Computed values

Crystal	Space group	Functional	Density of states within about 0.4 eV of the Fermi level [states/eV per atom]
LiCu₈	#12	WC	0.286